First-principles data

Formula, System, Functional, Remark, Ionization potential (IP) [eV]
ordered GaSe0.5S0.5, "atomically thin sheet, -1% uniaxial strain along the shortest lattice vector", GGA-PBE, doubtful, 5.92